[HSE06 on r2SCAN geometries] N-substituted 3C-SiC (F-43m) at a doping level of 1.8×10²¹ atoms/cm³ (3.7% of Si lattice positions), periodic doping, neutral charge state, lattice vectors held at pristine r2SCAN values, 3m symmetry at the dopant, SOC off (remark: not checked against measurements; one dopant per cell can't show mixed charge states): number of delocalized host-band carriers per dopant atom = 0.00